{"compound": "CdZn2STe2(11-20) surface", "space_group": "P3m1", "system": "slab thickness = 6.4 Å", "method": "r2SCAN meta-GGA", "E_vac − E_CBM [eV]": 3.55}
{"compound": "Mg2Cd3STe4(11-20) surface", "space_group": "R3m", "system": "slab thickness = 6.7 Å", "method": "TM", "E_vac − E_CBM [eV]": 3.46}